Computed values

ωB97M-V/SMD//B3LYP-D4 with no outer waters run on [FeF3(H2O)3] in aqueous solution, octahedral, S = 5/2 finished: HOMO energy = -11.513 eV, LUMO energy (may be a diffuse state) = -0.619 eV, continuum solvation energy = -244.0 kJ/mol, dipole moment = 18.07 D
ωB97M-V/SMD//B3LYP-D4 with no outer waters run on [Fe(OH)2(H2O)3] in aqueous solution, distorted trigonal bipyramidal, quintet finished: HOMO energy = -8.006 eV, LUMO energy (may be a diffuse state) = 0.570 eV, continuum solvation energy = -196.0 kJ/mol, dipole moment = 7.54 D
ωB97M-V/SMD//B3LYP-D4 with no outer waters run on C2H5NO2 dissolved in water, singlet, protonated at O on N and amide N; ligand, in any protonation state: acetohydroxamate finished: HOMO energy = -9.437 eV, LUMO energy (may be a diffuse state) = 1.103 eV, continuum solvation energy = -39.8 kJ/mol, dipole moment = 4.94 D
ωB97M-V/SMD//B3LYP-D4 with no outer waters run on aqueous [In(NH2OH)2(H2O)4]³⁺, octahedral, singlet, ligand bound by 2 O on N, protonated at amine N ×2; ligand, in any protonation state: hydroxylamine finished: HOMO energy = -11.208 eV, LUMO energy (may be a diffuse state) = -0.100 eV, continuum solvation energy = -1835.0 kJ/mol, dipole moment (about the center of mass) = 9.30 D
ωB97M-V/SMD//B3LYP-D4 with no outer waters run on aqueous [Co(H2O2)(O2)(H2O)4]⁺, octahedral, quintet, ligand bound by 1 O and 1 OH, protonated at O and coordinated O; ligand, in any protonation state: peroxide (remark: a ligand is largely a radical, so the oxidation state is only formal) finished: HOMO energy = -8.960 eV, LUMO energy (may be a diffuse state) = -0.144 eV, continuum solvation energy = -414.6 kJ/mol, dipole moment (about the center of mass) = 15.75 D
ωB97M-V/SMD//B3LYP-D4 with no outer waters run on aqueous [Ga(C4H5NO4)(H2O)3]⁺, octahedral, singlet, ligand bound by 1 amine N and 2 carboxyl O; ligand, in any protonation state: iminodiacetate finished: HOMO energy = -10.355 eV, LUMO energy (may be a diffuse state) = 0.359 eV, continuum solvation energy = -541.3 kJ/mol, dipole moment (about the center of mass) = 25.24 D
ωB97M-V/SMD//B3LYP-D4 with no outer waters run on aqueous species VO2F3²⁻, trigonal-bipyramidal geometry, singlet state finished: HOMO energy = -10.073 eV, LUMO energy (may be a diffuse state) = 0.688 eV, continuum solvation energy = -897.7 kJ/mol, dipole moment (about the center of mass) = 0.96 D
ωB97M-V/SMD//B3LYP-D4 with no outer waters run on aqueous [Ir(OH)3(H2O)3]⁺, octahedral, doublet finished: HOMO energy = -9.406 eV, LUMO energy (may be a diffuse state) = -1.426 eV, continuum solvation energy = -395.5 kJ/mol, dipole moment (about the center of mass) = 7.42 D
ωB97M-V/SMD//B3LYP-D4 with no outer waters run on [CoCl(H2O)5]2+ cation in aqueous media, octahedral, spin multiplicity 1 finished: HOMO energy = -10.973 eV, LUMO energy (may be a diffuse state) = -1.569 eV, continuum solvation energy = -978.8 kJ/mol, dipole moment (about the center of mass) = 8.28 D
ωB97M-V/SMD//B3LYP-D4 with no outer waters run on aqueous [ZnCl2(OH)(H2O)]⁻ ion, tetrahedral, spin multiplicity 1 finished: HOMO energy = -9.810 eV, LUMO energy (may be a diffuse state) = 0.878 eV, continuum solvation energy = -282.9 kJ/mol, dipole moment (about the center of mass) = 8.08 D
ωB97M-V/SMD//B3LYP-D4 with no outer waters run on aqueous species Hf(C6H4O2)(OH)4²⁻, octahedral, singlet, ligand bound by 2 phenolic O; ligand, in any protonation state: catecholate finished: HOMO energy = -7.249 eV, LUMO energy (may be a diffuse state) = 0.909 eV, continuum solvation energy = -805.2 kJ/mol, dipole moment (about the center of mass) = 5.55 D
ωB97M-V/SMD//B3LYP-D4 with no outer waters run on [Fe(C3H7NO2)(OH)(H2O)4]2+ cation in aqueous media, octahedral, sextet, ligand bound by 1 carboxyl O, protonated at amine N; ligand, in any protonation state: L-alaninate finished: HOMO energy = -10.716 eV, LUMO energy (may be a diffuse state) = -1.335 eV, continuum solvation energy = -898.3 kJ/mol, dipole moment (about the center of mass) = 18.40 D